Simulation summary

Formula	Functional	Remark	Result
Na/TiN(111) (single adatom, 1 ML NH adsorbed at next-layer N sites)	r²SCAN+rVV10	an idealized termination	distance to the nearest N atom (at its lowest site) 2.31 Å; height above the clean surface's outermost atom (at its lowest site) 0.54 Å; Bader charge (at its lowest site) 0.86 e; magnitude of its Hirshfeld spin moment (at its lowest site) 0.00 μB
lone Hf ad-atom directly on GaN(10-10), with no layer in between	r²SCAN+rVV10	a lower site may have been missed; the adatom is metastable, as it's lower once it enters or rearranges the surface	distance to the nearest N atom (at its lowest site) 1.99 Å; height above the clean surface's outermost atom (at its lowest site) 1.42 Å; Bader charge (at its lowest site) 1.41 e; magnitude of its Hirshfeld spin moment (at its lowest site) 0.75 μB
Mo/β-Si3N4(0001) (single adatom, clean surface)	r²SCAN+rVV10	the surface is metastable, as it has a lower form	distance to the nearest N atom (at its lowest site) 2.01 Å; height above the clean surface's outermost atom (at its lowest site) 0.34 Å; Bader charge (at its lowest site) 1.43 e; magnitude of its Hirshfeld spin moment (at its lowest site) 2.12 μB
a single Pb adatom on bare β-Mo2N(001)	rev-vdW-DF2	-	distance to the nearest N atom (at the easiest hop's saddle) 2.54 Å; height above the clean surface's outermost atom (at the easiest hop's saddle) 2.12 Å; Bader charge (at the easiest hop's saddle) 0.16 e; magnitude of its Hirshfeld spin moment (at the easiest hop's saddle) 0.00 μB
lone Mn ad-atom directly on ZrN(100), with no layer in between	r²SCAN+rVV10	the program warned about an electronic state	distance to the nearest N atom (at the easiest hop's saddle) 2.89 Å; height above the clean surface's outermost atom (at the easiest hop's saddle) 2.35 Å; Bader charge (at the easiest hop's saddle) -0.19 e; magnitude of its Hirshfeld spin moment (at the easiest hop's saddle) 4.63 μB
isolated Pt adatom on Pt(111) with 0.25 ML N	r²SCAN+rVV10	the program warned about an electronic state; the added element's arrangement is assumed	distance to the nearest N atom (at its lowest site) 1.88 Å; height above the clean surface's outermost atom (at its lowest site) 0.91 Å; Bader charge (at its lowest site) 0.29 e; magnitude of its Hirshfeld spin moment (at its lowest site) 0.00 μB